First-principles data

Within r²SCAN, a Ga atom (bonded to 4 O; 1.95 Å from the defect) at an O vacancy (charge +2; the missing O was bonded to 2 Ga and 1 Zn; nearest metals Ga at 2.0 Å, Ga at 2.4 Å, Zn at 2.9 Å, Ga at 3.0 Å and Zn at 3.7 Å) in amorphous oxide of Ga and Zn in the atomic ratio 2:1 (remark: not checked against measurements; a learned potential made the glass; includes a lasting rearrangement of the glass; without the cell's charged background, about 0.2 eV higher per unit of positive charge; with the core hole its sign may differ) is found to have an initial-state Ga 1s core-level binding energy shift relative to the Ga average in the defect-free film of 0.61 eV and a Ga 1s BE shift (initial state only, same atom, defective minus pristine) of 0.38 eV.
Within r²SCAN, a Ga atom (bonded to 4 O; 3.65 Å from the defect) at an O vacancy (charge +2; the missing O was bonded to 2 Ga and 1 Zn; nearest metals Ga at 1.9 Å, Zn at 2.3 Å, Ga at 2.6 Å, Zn at 3.2 Å and Zn at 3.2 Å) in amorphous phase of In-Ga-Zn-O with 1:2:1 cation stoichiometry (remark: not checked against measurements; a learned potential made the glass; without the cell's charged background, about 0.2 eV higher per unit of positive charge; with the core hole its sign may differ) is found to have an initial-state Ga 1s core-level binding energy shift relative to the Ga average in the defect-free film of 0.05 eV and a Ga 1s BE shift (initial state only, same atom, defective minus pristine) of 0.28 eV.
A Ga atom (bonded to 5 O; 4.00 Å from the defect) at an O vacancy (charge 0; the missing O was bonded to 1 In, 1 Ga and 1 Zn; nearest metals In at 1.8 Å, Ga at 2.0 Å, Zn at 2.2 Å, In at 3.3 Å and In at 3.5 Å) in amorphous In-Ga-Zn oxide (In:Ga:Zn = 2:3:1) was studied in r²SCAN (remark: not checked against measurements; a learned potential made the glass; includes a lasting rearrangement of the glass; with the core hole its sign may differ), where its initial-state Ga 1s core-level binding energy shift relative to the Ga average in the defect-free film equals 0.17 eV and its Ga 1s BE shift (initial state only, same atom, defective minus pristine) equals -0.11 eV.
A Ga atom (bonded to 5 O; 2.46 Å from the defect) at an O vacancy (charge +2; the missing O was bonded to 1 In, 2 Ga and 1 Zn; nearest metals In at 2.4 Å, Ga at 2.5 Å, Zn at 2.7 Å, Ga at 2.8 Å and Zn at 3.2 Å) in amorphous phase of In-Ga-Zn-O with 1:4:1 cation stoichiometry was studied in r²SCAN (remark: not checked against measurements; a learned potential made the glass; includes a lasting rearrangement of the glass; without the cell's charged background, about 0.2 eV higher per unit of positive charge; with the core hole its sign may differ), where its initial-state Ga 1s core-level binding energy shift relative to the Ga average in the defect-free film equals 0.01 eV and its Ga 1s BE shift (initial state only, same atom, defective minus pristine) equals -0.17 eV.
A Ga atom (bonded to 4 O; 3.80 Å from the defect) at an O vacancy (charge 0; the missing O was bonded to 3 Ga; nearest metals Ga at 1.4 Å, Ga at 1.8 Å, Ga at 2.2 Å, Ga at 3.4 Å and Ga at 3.4 Å) in amorphous oxide of In and Ga in the atomic ratio 1:5 was studied in r²SCAN (remark: not checked against measurements; a learned potential made the glass; with the core hole its sign may differ), where its initial-state Ga 1s core-level binding energy shift relative to the Ga average in the defect-free film equals 0.01 eV and its Ga 1s BE shift (initial state only, same atom, defective minus pristine) equals -0.06 eV.
Within r²SCAN, a Ga atom (bonded to 4 O; 3.55 Å from the defect) at an O vacancy with one H 3.9 Å away (charge -1; as H on metal; the missing O was bonded to 3 Ga; the metals nearest to the vacant site are Ga at 1.3 Å, Ga at 1.5 Å, Zn at 1.8 Å, Zn at 3.2 Å and Zn at 3.3 Å) in amorphous oxide of Ga and Zn in the atomic ratio 1:1 (remark: not checked against measurements; a learned potential made the glass; metals trap two of the electrons; without the cell's charged background, about 0.2 eV higher per unit of positive charge; with the core hole its sign may differ) is found to have an initial-state Ga 1s core-level binding energy shift relative to the Ga average in the defect-free film of -0.21 eV and a Ga 1s BE shift (initial state only, same atom, defective minus pristine) of -0.37 eV.
Within r²SCAN, a Ga atom (bonded to 4 O; 3.41 Å from the defect) at an O vacancy holding two H (charge 0; as two H on metals; the missing O was bonded to 3 In and 1 Ga; nearest metals Ga at 1.9 Å, In at 2.3 Å, In at 2.4 Å, In at 2.8 Å and Zn at 3.3 Å) in amorphous InGaZnO4 of low density (5.53 g/cm³) (remark: not checked against measurements; a learned potential made the glass; includes a lasting rearrangement of the glass; with the core hole its sign may differ) is found to have an initial-state Ga 1s core-level binding energy shift relative to the Ga average in the defect-free film of 0.30 eV and a Ga 1s BE shift (initial state only, same atom, defective minus pristine) of -0.02 eV.
Within r²SCAN, a Ga atom (with a share of the trapped electrons; neighbours O at 1.86, 1.89 and 1.94 Å; nearest metal Ga at 2.48 Å; 1.39 Å from the defect) at an O vacancy with one H 2.1 Å away (charge -1; as H on metal; the missing O was bonded to 2 Ga and 1 Zn; the metals nearest to the vacant site are Ga at 1.4 Å, Ga at 1.4 Å, Zn at 2.1 Å, In at 3.1 Å and Zn at 3.1 Å) in amorphous phase of In-Ga-Zn-O with 1:1:2 cation stoichiometry (remark: not checked against measurements; a learned potential made the glass; metals trap two of the electrons, and in HSE06 such forms are almost never as stable as charge +1; without the cell's charged background, about 0.2 eV higher per unit of positive charge; with the core hole its sign may differ) is found to have an initial-state Ga 1s core-level binding energy shift relative to the Ga average in the defect-free film of -0.13 eV and a Ga 1s BE shift (initial state only, same atom, defective minus pristine) of 0.16 eV.
A Ga atom (bonded to 4 O; 3.11 Å from the defect) at interstitial H (charge -1; as H on metal; nearest metals Ga at 1.6 Å, In at 2.1 Å, Ga at 3.0 Å, Ga at 3.1 Å and Ga at 3.4 Å) in amorphous oxide of In and Ga in the atomic ratio 2:1 was studied in r²SCAN (remark: not checked against measurements; a learned potential made the glass; usually not the lowest form at this charge; without the cell's charged background, about 0.2 eV higher per unit of positive charge; with the core hole its sign may differ), where its initial-state Ga 1s core-level binding energy shift relative to the Ga average in the defect-free film equals -0.09 eV and its Ga 1s BE shift (initial state only, same atom, defective minus pristine) equals 0.08 eV.
A Ga atom (bonded to 4 O; 2.71 Å from the defect) at interstitial H (charge -1; as a hydroxyl; nearest metals In at 2.5 Å, In at 2.6 Å, In at 2.6 Å, Ga at 2.7 Å and Zn at 3.0 Å) in amorphous phase of In-Ga-Zn-O with 5:1:3 cation stoichiometry was studied in r²SCAN (remark: not checked against measurements; a learned potential made the glass; it may ionize in a larger cell; metals trap two of the electrons, and in HSE06 such forms are almost never as stable as charge +1; without the cell's charged background, about 0.2 eV higher per unit of positive charge; with the core hole its sign may differ), where its initial-state Ga 1s core-level binding energy shift relative to the Ga average in the defect-free film equals 0.01 eV and its Ga 1s BE shift (initial state only, same atom, defective minus pristine) equals -0.10 eV.
Within r²SCAN, a Ga atom (with a share of the trapped electrons; neighbours O at 1.89, 1.93 and 1.96 Å; H at 2.13 Å; nearest metal Ga at 2.51 Å; 1.59 Å from the defect) at an O vacancy holding one H (charge -1; as H on metal; the missing O was bonded to 3 Ga; nearest metals Ga at 1.6 Å, Ga at 2.1 Å, Ga at 2.2 Å, Zn at 3.2 Å and Ga at 3.6 Å) in amorphous Ga-Zn oxide (Ga:Zn = 5:1) (remark: not checked against measurements; a learned potential made the glass; metals trap two of the electrons; without the cell's charged background, about 0.2 eV higher per unit of positive charge; with the core hole its sign may differ) is found to have an initial-state Ga 1s core-level binding energy shift relative to the Ga average in the defect-free film of 0.20 eV and a Ga 1s BE shift (initial state only, same atom, defective minus pristine) of 0.02 eV.
Within r²SCAN, a Ga atom (bonded to 5 O; to 4 O without the defect; 3.13 Å from the defect) at interstitial H (charge +1; as a hydroxyl; nearest metals Zn at 2.4 Å, Zn at 2.5 Å, Zn at 2.5 Å, In at 2.6 Å and In at 3.0 Å) in amorphous phase of In-Ga-Zn-O with 2:1:2 cation stoichiometry (remark: not checked against measurements; a learned potential made the glass; includes a lasting rearrangement of the glass; without the cell's charged background, about 0.2 eV higher per unit of positive charge; with the core hole its sign may differ) is found to have an initial-state Ga 1s core-level binding energy shift relative to the Ga average in the defect-free film of -0.02 eV and a Ga 1s BE shift (initial state only, same atom, defective minus pristine) of -0.10 eV.
Within r²SCAN, a Ga atom (bonded to 4 O; 3.51 Å from the defect) at an O vacancy holding one H (charge +1; as H on metal; the missing O was bonded to 1 Ga and 3 Zn; nearest metals Zn at 1.6 Å, Ga at 2.3 Å, Zn at 2.5 Å, Ga at 3.0 Å and Zn at 3.2 Å) in amorphous phase of In-Ga-Zn-O with 1:3:6 cation stoichiometry (remark: not checked against measurements; a learned potential made the glass; without the cell's charged background, about 0.2 eV higher per unit of positive charge; with the core hole its sign may differ) is found to have an initial-state Ga 1s core-level binding energy shift relative to the Ga average in the defect-free film of -0.11 eV and a Ga 1s BE shift (initial state only, same atom, defective minus pristine) of -0.30 eV.
A Ga atom (bonded to 4 O; 3.55 Å from the defect) at interstitial H (charge +1; as a hydroxyl; nearest metals In at 2.4 Å, Zn at 2.5 Å, In at 2.6 Å, In at 2.7 Å and In at 3.0 Å) in amorphous phase of In-Ga-Zn-O with 5:1:6 cation stoichiometry was studied in r²SCAN (remark: not checked against measurements; a learned potential made the glass; without the cell's charged background, about 0.2 eV higher per unit of positive charge; with the core hole its sign may differ), where its initial-state Ga 1s core-level binding energy shift relative to the Ga average in the defect-free film equals 0.36 eV and its Ga 1s BE shift (initial state only, same atom, defective minus pristine) equals 0.06 eV.
Within r²SCAN, a Ga atom (bonded to 4 O; 3.60 Å from the defect) at an O vacancy holding one H (charge +1; as H on metal; the missing O was bonded to 2 In and 2 Zn; nearest metals In at 1.9 Å, Zn at 2.0 Å, Zn at 2.2 Å, In at 3.0 Å and Ga at 3.0 Å) in amorphous phase of In-Ga-Zn-O with 1:1:4 cation stoichiometry (remark: not checked against measurements; a learned potential made the glass; without the cell's charged background, about 0.2 eV higher per unit of positive charge; with the core hole its sign may differ) is found to have an initial-state Ga 1s core-level binding energy shift relative to the Ga average in the defect-free film of 0.14 eV and a Ga 1s BE shift (initial state only, same atom, defective minus pristine) of -0.04 eV.
Within r²SCAN, a Ga atom (bonded to 4 O; to 5 O without the defect; 2.63 Å from the defect) at an O vacancy holding one H (charge -1; as H on metal; the missing O was bonded to 3 Ga; nearest metals Ga at 1.4 Å, Ga at 1.5 Å, Ga at 2.6 Å, Ga at 2.8 Å and Ga at 3.4 Å) in Ga$_{2}$O$_{3}$ in the amorphous state (remark: not checked against measurements; a learned potential made the glass; the structure isn't a minimum in HSE06; metals trap two of the electrons; without the cell's charged background, about 0.2 eV higher per unit of positive charge; with the core hole its sign may differ) is found to have an initial-state Ga 1s core-level binding energy shift relative to the Ga average in the defect-free film of 0.46 eV and a Ga 1s BE shift (initial state only, same atom, defective minus pristine) of 0.27 eV.
A Ga atom (with a share of the trapped electrons; neighbours O at 1.88, 1.91 and 1.94 Å; nearest metal Ga at 2.38 Å; 1.73 Å from the defect) at an O vacancy holding one H (charge -1; as H on metal; the missing O was bonded to 2 In and 2 Ga; nearest metals Ga at 1.6 Å, Ga at 1.7 Å, In at 2.5 Å, In at 2.9 Å and In at 3.5 Å) in amorphous phase of In-Ga-Zn-O with 3:2:1 cation stoichiometry was studied in r²SCAN (remark: not checked against measurements; a learned potential made the glass; metals trap two of the electrons, and in HSE06 such forms are almost never as stable as charge +1; includes a lasting rearrangement of the glass; without the cell's charged background, about 0.2 eV higher per unit of positive charge; with the core hole its sign may differ), where its initial-state Ga 1s core-level binding energy shift relative to the Ga average in the defect-free film equals 0.14 eV and its Ga 1s BE shift (initial state only, same atom, defective minus pristine) equals -0.11 eV.
A Ga atom (bonded to 4 O; 3.98 Å from the defect) at an O vacancy (charge 0; the missing O was bonded to 2 In, 1 Ga and 1 Zn; nearest metals Zn at 1.7 Å, Ga at 1.7 Å, In at 2.4 Å, In at 2.4 Å and Ga at 3.3 Å) in amorphous phase of In-Ga-Zn-O with 4:1:1 cation stoichiometry was studied in r²SCAN (remark: not checked against measurements; a learned potential made the glass; with the core hole its sign may differ), where its initial-state Ga 1s core-level binding energy shift relative to the Ga average in the defect-free film equals -0.04 eV and its Ga 1s BE shift (initial state only, same atom, defective minus pristine) equals 0.10 eV.
Within r²SCAN, a Ga atom (neighbours O at 1.82, 1.82, 1.83 and 1.93 Å; nearest metal Zn at 3.04 Å; 2.48 Å from the defect) at interstitial H (charge +1; as a hydroxyl; nearest metals Ga at 2.5 Å, Zn at 2.6 Å, Zn at 2.9 Å, Zn at 2.9 Å and Zn at 3.0 Å) in amorphous oxide of Ga and Zn in the atomic ratio 1:5 (remark: not checked against measurements; a learned potential made the glass; without the cell's charged background, about 0.2 eV higher per unit of positive charge; with the core hole its sign may differ) is found to have an initial-state Ga 1s core-level binding energy shift relative to the Ga average in the defect-free film of 0.56 eV and a Ga 1s BE shift (initial state only, same atom, defective minus pristine) of 0.54 eV.
A Ga atom (bonded to 4 O and 1 H; to 4 O without the defect; 1.97 Å from the defect) at interstitial H (charge -1; as H on metal; nearest metals Zn at 1.9 Å, Ga at 2.0 Å, In at 2.1 Å, In at 3.1 Å and In at 3.1 Å) in amorphous phase of In-Ga-Zn-O with 10:1:1 cation stoichiometry was studied in r²SCAN (remark: not checked against measurements; a learned potential made the glass; usually not the lowest form at this charge; without the cell's charged background, about 0.2 eV higher per unit of positive charge; with the core hole its sign may differ), where its initial-state Ga 1s core-level binding energy shift relative to the Ga average in the defect-free film equals 0.09 eV and its Ga 1s BE shift (initial state only, same atom, defective minus pristine) equals 0.04 eV.
A Ga atom (bonded to 4 O; to 5 O without the defect; 2.37 Å from the defect) at an O vacancy (charge 0; the missing O was bonded to 1 In and 2 Ga; nearest metals In at 1.6 Å, Ga at 1.7 Å, Ga at 2.4 Å, Ga at 3.2 Å and Ga at 3.7 Å) in amorphous In-Ga oxide (In:Ga = 1:2) was studied in r²SCAN (remark: not checked against measurements; a learned potential made the glass; with the core hole its sign may differ), where its initial-state Ga 1s core-level binding energy shift relative to the Ga average in the defect-free film equals 0.28 eV and its Ga 1s BE shift (initial state only, same atom, defective minus pristine) equals 0.37 eV.
Within r²SCAN, a Ga atom (bonded to 4 O; 3.57 Å from the defect) at interstitial H (charge -1; as H on metal; nearest metals Zn at 1.6 Å, Zn at 1.6 Å, Ga at 3.0 Å, Zn at 3.5 Å and Zn at 3.6 Å) in amorphous Ga-Zn oxide (Ga:Zn = 1:2) (remark: not checked against measurements; a learned potential made the glass; usually not the lowest form at this charge; includes a lasting rearrangement of the glass; without the cell's charged background, about 0.2 eV higher per unit of positive charge; with the core hole its sign may differ) is found to have an initial-state Ga 1s core-level binding energy shift relative to the Ga average in the defect-free film of 0.26 eV and a Ga 1s BE shift (initial state only, same atom, defective minus pristine) of 0.17 eV.